{"formula": "NOF₃(022̄1)", "sg": "R3m, no. 160", "xc": "r²SCAN+rVV10", "γ_surf [J/m2]": 0.07}
{"formula": "MgZrSb", "sg": "P4/nmm, no. 129", "case": "spin-orbit: if heavy", "xc": "Ziman's formula (on r²SCAN's electron-phonon coupling, with PBEsol's spin-orbit correction)", "d ln ρ_e-ph/dT at T = 300 K (r2SCAN, SOC-corrected where applicable) [% per K]": 0.365}
{"formula": "CoTaNb₂O₅", "sg": "Amm2, no. 38", "xc": "r²SCAN+U", "volume per atom [Å³ per atom]": 12.0}
{"formula": "ordered Hg₀.₅Cd₀.₂₅Zn₀.₂₅S", "sg": "I4̄2m, no. 121", "case": "temperature: 300", "xc": "r²SCAN+rVV10", "largest eigenvalue of κ_lat (r2SCAN, phonon BTE, T = 300 K) [W m-1 K-1]": 1.24, "average LTC at 300 K excluding isotope scattering, from r2SCAN Boltzmann transport calculations [W m-1 K-1]": 1.06, "r2SCAN BTE 4ph share of heat-carrying phonon scattering at T = 300 K [%]": 39.8, "κ-weighted median phonon MFP (r2SCAN, BTE, 300 K) [nm]": 6.7, "lattice thermal conductivity along the a axis at 300 K from the Boltzmann transport equation with r2SCAN [W m-1 K-1]": 1.24, "κ_lat,b (300 K, BTE, r2SCAN) [W m-1 K-1]": 1.24}
{"formula": "Sc₂MgIr₂Sb₂", "sg": "I4̄2d, no. 122", "xc": "r²SCAN with the gap of HSE06, with independent particles", "film k at 365 nm": 2.15, "n (film, λ = 365 nm)": 3.67}
{"formula": "PaGe", "sg": "C2/m", "xc": "r²SCAN", "remark": "the magnetic order is undecided", "maximum local magnetic moment [Bohr magnetons]": 0.52, "saturation magnetization [T]": 0.00, "magnitude of the spin polarisation of the Fermi-level density of states [%]": 0.00, "energetic preference for ferromagnetism over the lowest-lying alternative ordering [meV per magnetic atom]": -1}
{"formula": "Mg₂SnO₄(110)", "sg": "Cmmm, no. 65", "xc": "r²SCAN", "remark": "may be polar", "γ_surf [J/m2]": 2.81}
{"formula": "TiV3O8", "sg": "P1", "xc": "r²SCAN+U", "K_0 [GPa]": 169}
{"formula": "Dy₃Ga₂Sn₃(101̄0)", "sg": "P6̄2m, no. 189", "xc": "r²SCAN", "γ_surf [J/m2]": 0.96}
{"formula": "ordered Sc₂Se₀.₅S₂.₅", "sg": "Pmmm, no. 47", "xc": "r²SCAN+rVV10", "shear modulus G [GPa]": 40, "Young's modulus (Y) [GPa]": 100}
{"formula": "NaTh₂Si₆N₁₁", "sg": "P4bm, no. 100", "xc": "at 0 K, r²SCAN", "max. clamped EO coefficient r_ij [pm/V]": 4.00, "max. n³r^S [pm/V]": 44.0, "maximum clamped electro-optic figure of merit n³r/ε (ε along the field) [pm/V]": 3.07}
{"formula": "Cs₂Ba₃O", "sg": "Pmmn, no. 59", "xc": "r²SCAN", "K_0 [GPa]": 4}
{"formula": "Cr₉C₇N₂(001)", "sg": "Immm, no. 71", "xc": "r²SCAN", "WF [eV]": 4.35}
{"formula": "BaCa2Bi3", "sg": "Cmcm", "xc": "rev-vdW-DF2", "volumetric mass density [g/cm³]": 6.22, "formation energy with respect to competing phases [meV/atom]": 63, "D(E_F) [per eV per atom]": 0.39}
{"formula": "Li₂La₂Pr₄Ga", "sg": "I4/mmm, no. 139", "xc": "r²SCAN", "remark": "4f moments left out", "maximum local magnetic moment [Bohr magnetons]": 0.15, "saturation magnetization [T]": 0.00, "magnitude of the spin polarisation of the Fermi-level density of states [%]": 0.00}
{"formula": "CaAl₄Ti₅N₁₀", "sg": "P3m1, no. 156", "xc": "r²SCAN", "volume per atom [Å³ per atom]": 10.3}
{"formula": "Ti₄Ag₉C₃", "sg": "P3̄m1, no. 164", "xc": "r²SCAN", "net spin moment [μB per atom]": 0.00}
{"formula": "SbICl₂", "sg": "P2₁/m, no. 11", "xc": "HSE06+D3", "volume per atom [Å³ per atom]": 31.1}
{"formula": "CuBe₂AlTe₄(110)", "sg": "I4̄, no. 82", "xc": "r²SCAN+rVV10", "γ_surf [J/m2]": 0.63}
{"formula": "Na₁₂Sr₂Ca(CN₂)₉", "sg": "P3̄m1, no. 164", "xc": "HSE06", "computed energy gap [eV]": 4.25}
{"formula": "ordered Ge₀.₁₂₅Si₀.₈₇₅C(110)", "sg": "P4̄m2, no. 115", "xc": "r²SCAN", "γ_surf [J/m2]": 3.19}
{"formula": "Sc2PS", "sg": "R-3m", "xc": "PBEsol", "K_0 [GPa]": 105}
{"formula": "AgCuCdSiTe4", "sg": "I-4", "xc": "HSE06 with spin-orbit coupling", "E_g,dir − E_g (HSE06+SOC) [eV]": 0.00, "HSE06 energy gap without minus with spin-orbit interaction [eV]": 0.23}
{"formula": "La₂MgC₄(110)", "sg": "P4/mbm, no. 127", "xc": "r²SCAN", "γ_surf [J/m2]": 1.10}